According to r²SCAN on r²SCAN+rVV10 geometries, a surface In atom (bonded to 5 O, and to F of the adsorbate; 0.9 Å below the adsorbate-free surface's top heavy atom; one of 2 alike) beside reacted SiF4 (split into F3Si (on O) and F (on In)) on bare (111) slab of bixbyite-phase In2O3 (θ = 0.56 nm⁻²) (remark: other products may be lower) has a Bader charge of In (ground state) of 1.97 e, a Bader charge of In (with the core hole, counting its charge) of 2.41 e and a range of the initial-state In 3d5/2 shifts over the like atoms (highest less lowest) of 0.26 eV.
According to DFT (r2SCAN), In on W's site in WN (Pm-3m) has a Bader charge of In of 1.33 e, a magnetic moment of In of 0 μB, a relaxation volume of 4.5 Å³ and a shortest In-N distance of 2.16 Å.
At the DFT (r2SCAN) level, an In(Ti) center in titanium disilicide (#63) shows a Bader charge of In of 0.74 e, a magnetic moment of In of 0 μB, a relaxation volume of 13.7 Å³, a shortest In-Si distance of 2.68 Å and a shortest In-Ti distance of 3.29 Å.
At the DFT (r2SCAN) level, vacancy-mediated migration of indium in zirconium carbide (#225) (occupying the Zr lattice site, associated with a missing Zr atom) shows a Bader charge of In (in the lowest state) of 0.66 e, a magnetic moment of In (in the lowest state) of 0 μB, a relaxation volume (in the lowest state) of -2.3 Å³ and a shortest In-C distance (in the lowest state) of 2.39 Å.
According to DFT (r2SCAN), a Re(In) center in zinc-blende indium phosphide (#216) (charge 0, atom: In with 4 P at 2.56 to 2.61 Å, 4.1 Å from the defect) has a Bader charge of In (ground state) of 0.80 e and a change in the Bader charge of In (from the perfect crystal) of -0.02 e.
According to DFT (r2SCAN), In(i) diffusion in trimolybdenum silicide (#223) has a Bader charge of In (at the transition state) of -0.31 e, a magnetic moment of In (at the transition state) of 0 μB, a relaxation volume (at the transition state) of 31.0 Å³, a shortest In-Si distance (at the transition state) of 2.25 Å and a shortest In-Mo distance (at the transition state) of 2.44 Å.
According to DFT (r2SCAN), a V(As)-S(As) pair in CuAu-I ordered In0.5Ga0.5As (#115) (In and Ga in alternate (001) planes (the real alloy is mostly random), charge 0, atom: In with 1 Ga at 2.71 Å, 2 As at 2.79 to 2.80 Å and 1 In at 2.92 Å, part of the defect) has a Bader charge of In (ground state) of 0.41 e and a change in the Bader charge of In (from the perfect crystal) of -0.30 e.
At the DFT (r2SCAN) level, interstitial In in amorphous Ta39Al14N47 (inserted into the largest voids, then relaxed, average over sites) (remark: a learned potential made the glass) shows a Bader charge of In (at the easiest hop's saddle) of 0.11 e, a Bader volume of In (at the easiest hop's saddle) of 19.9 Å³, a magnetic moment of In (at the easiest hop's saddle) of 0 μB and a distance from In to its nearest atom (at the easiest hop's saddle) of 2.24 Å.